orthorhombic CaLa2S4 (#36) was studied in r2SCAN, where its heat of formation equals -2.46 eV/atom. Within r2SCAN, hexagonal Hf2Zr3Sb4 (#193) is found to have a heat of formation of -0.68 eV/atom. Within r2SCAN+U, monoclinic Mo2O5 (#11) is found to have a heat of formation of -1.93 eV/atom. orthorhombic Na3NbO4 (#31) was studied in r2SCAN, where its heat of formation equals -2.39 eV/atom. Cs3IrO5 (P4/mbm) was studied in r2SCAN, where its heat of formation equals -1.06 eV/atom. orthorhombic SrZr2SnS6 (#26) was studied in r2SCAN, where its heat of formation equals -1.64 eV/atom. monoclinic Gd(OH)2Br (#11) was studied in r2SCAN+rVV10, where its heat of formation equals -2.20 eV/atom. rhombohedral TiVO2 (#166) (treated as non-magnetic) was studied in r2SCAN, where its heat of formation equals -2.08 eV/atom. Within r2SCAN, orthorhombic TcP4 (#61) is found to have a heat of formation of -0.49 eV/atom. Within HSE06, InAl2P3 (Cmc21) is found to have a heat of formation of -0.60 eV/atom. Within r2SCAN, rhombohedral BeGe(BO3)2 (#148) is found to have a heat of formation of -2.26 eV/atom. hexagonal Sr2SbI (#194) was studied in r2SCAN+rVV10, where its heat of formation equals -1.48 eV/atom. Within r2SCANh, hexagonal RbLiLu2O4 (#187) is found to have a heat of formation of -3.01 eV/atom. Within r2SCAN, orthorhombic Rh2Si (#62) is found to have a heat of formation of -0.75 eV/atom. tetragonal Sr2UF8 (#139) was studied in r2SCAN+U, where its heat of formation equals -4.12 eV/atom. tetragonal K2MoCl4 (#123) was studied in HSEsol, where its heat of formation equals -1.63 eV/atom.